At the r²SCAN level, La$_2$BaO$_4$ (space group Pnma, no. 62) shows an energy given off in reacting with ice of 0.95 eV per molecule and a mass that the first step takes up from ice of 3.8 %.